| Compound | Space group | Case | Theory | Remark | Result |
|---|---|---|---|---|---|
| rutile TiO$_2$ supercell (8 formula units) containing 1 oxygen vacancy and 1 Mg substituting for Ti | - | most stable candidate in the search, (110) layer of P1 symmetry locked in plane to the RuO$_2$ lattice | r2SCAN+rVV10 | not checked against measurements; for one orientation of the dopants | O-projected weight of the valence band edge 0.99; Ti-projected weight of the conduction band edge 0.92; O-projected weight of the conduction band edge 0.08 |
| Al$_{0.75}$Sc$_{0.25}$N in the flat-layer P6_3/mmc-type hexagonal structure (planarity imposed), cation sites 12.5% occupied by Ti and 4.17% vacant for charge neutrality | - | relaxed lattice parameters and positions (zero stress), one Al$_{28}$Sc$_{12}$Ti$_6$N$_{48}$ SQS, no configurational averaging | HSE06 on r2SCAN+rVV10 geometries | this method missed its lab check | computed band gap (counting any defect levels) 2.44 eV |
| wurtzite Al$_{0.75}$Sc$_{0.25}$N with 8.33% Ga on the cation sublattice | - | unstressed single-domain crystal, disorder represented by a single Al$_{32}$Sc$_{12}$Ga$_4$N$_{48}$ quasirandom cell | HSE | the same calculation in r2SCAN+rVV10 missed its lab check | piezoelectric modulus d$_{33}$ 13.5 pm/V; piezoelectric modulus d$_{31}$ -5.1 pm/V; piezoelectric modulus d$_{15}$ -2.6 pm/V; effective piezoelectric coefficient d33,f of a clamped film along c 8.40 pm/V |
| amorphous mixed oxide of indium, gallium and zinc in the atomic proportions 1:1:2 | - | O atom (neighbours Zn at 1.96 Å (which has 4 O), In at 2.05 Å (4 O), In at 2.14 Å (5 O); 2.45 Å from the defect) at an O vacancy (charge +2; the missing O was bonded to 2 In and 1 Ga; nearest metals In at 2.2 Å, Ga at 2.5 Å, In at 2.5 Å, Zn at 3.4 Å and In at 3.9 Å), broadening = 1 eV, energy calibrated to expt. ZnO peak | LAK with a full core hole on r2SCAN geometries | such values missed their lab check; a learned potential made the glass; includes a lasting rearrangement of the glass | rising-edge energy at 0.25 Mb in the O K-edge absorption spectrum 530.80 eV; centroid energy of the O K-edge absorption spectrum between 528 and 548 eV 537.97 eV; photon energy of the 1st of 2 absorption maxima at the oxygen K edge 532.0 eV; energy of the 2nd of 2 maxima in the oxygen K-edge X-ray absorption spectrum 536.4 eV |
| tetragonal ZrO$_2$ (P42/nmc) whose O sites are 6.25% vacant, uncompensated | - | unstrained Zr$_{32}$O$_{60}$ supercell | r2SCAN+rVV10 | not checked against measurements | min(a$_{pc}$, b$_{pc}$, c$_{pc}$) 5.070 Å; median of the three pseudocubic lattice parameters 5.070 Å; length of the longest pseudocubic cell edge 5.176 Å |
| Ta | Im-3m | free-standing 0.57 nm diameter [111] nanowire, 4 atoms per repeat | r²SCAN | partly reconstructed from the ideal cut; magnetic here, unlike the bulk, perhaps spuriously | average bond length change upon relaxation from the ideal cut -3.3 %; maximum internuclear distance across the wire 4.1 Å |
| tetragonal (P42/nmc) Hf0.5Zr0.5O2 with Sr on 6.25% of the cation sites and compensating vacancies on 3.12% of the O sites | - | stress-free, one quasi-random Hf15Zr15Sr2O62 cell | r2SCAN+rVV10 | the tetragonal cell is distorted, and is tetragonal only on average | effective coordination number of oxygen 3.4; mean bond length of oxygen atoms 2.149 Å |
| amorphous SiO2 with 4.1 OH per nm² | - | reaction [C2H2N3]* + Ru(EtCp)2 → EtCp* + [C2H2N3]Ru(EtCp) (Ru(EtCp)2 = bis(ethylcyclopentadienyl)ruthenium) at a full inhibitor layer of 1,2,4-triazole (bound by triazole + OH* → C2H2N3* + H2O; 3.4 per nm²), 1.45 nm² cell, gas at 10 Pa | transition-state theory on r2SCAN+rVV10 | not checked against measurements; a higher saddle may lie on the way; from a constrained structure, not a true saddle; one patch of a glass that a learned potential made; the slab has a lower form; with estimated vibrations | activation energy of the reaction from the adsorbed state, from the local Arrhenius slope at 250 °C 3.22 eV; log10 of the first-order pre-exponential factor for reaction of the adsorbed species in s⁻¹ at 250 °C 11.1; log10 of the first-order rate constant for reaction of the adsorbed species, in s⁻¹, at 250 °C -19.9; log10 of the reaction probability at 250 °C -31.6 |